Simulation summary

Within rev-vdW-DF2, the band of the antisymmetric C-H stretch of CH3 bonded to Si (mixed with the antisymmetric C-H stretch of CH3 bonded to N; 4 modes per cell) at the reacting site after the step SiMe2(NMe2)2 → SiMe2(NMe2)* + NMe2* on bare α-Al2O3(0001) (1.4 nm² cell) (remark: other bonds also changed, which the equation doesn't show; the product may have lower forms) is found to have a bond length averaged over the stretching bonds of 1.103 angstrom.
An F atom (bonded to C; F-C 1.34 Å; one of 2 alike) of intact adsorbed hexafluorobutadiene on bare Al(111) (coverage 0.91 per nm²) was studied in PBEsol ΔSCF on r2SCAN+rVV10 geometries (remark: not checked against measurements; at best metastable, as a reacted form is lower), where its E_B(F 1s) plus adsorbate-free surface work function, minus E_B of F bonded to C in gaseous C4F6 (F–C 1.35 Å) equals -2.71 eV.
Within ωB97X-D3(BJ), gaseous Hf(CH3CH2O)I3 is found to have a permanent electric dipole moment (μ) of 3.41 D.
Within rev-vdW-DF2, the band of the O-H stretch of weakly hydrogen-bonded OH bonded to Si (the 2nd highest in wavenumber of 3 such; one mode per cell) at the reacting site after the step Hf-O-H* + HfCl4 → Hf-O-HfCl3* + HCl (earlier: HfCl4 binds at O-H and loses Cl as HCl, then H2O replaces the grafted group's Cl with OH, releasing HCl (three times)) on (101) surface of α-cristobalite SiO2 with 4.9 Q³ silanols/nm² (1.6 nm² surface cell) (remark: not checked against measurements; the product may have lower forms) is found to have an out-of-plane IR intensity per cell of 170 km/mol.